Calculated properties

DFT-HSE06 gives PdRb₂F₆ (space group Fm3̄m) a calculated min. direct gap of 4.782 eV.
DFT (LDA) predicts that a nanosheet of BiSb₃Se₄Te₂ (space group Cm) (3 layers) has a calculated min. direct gap of 0.486 eV.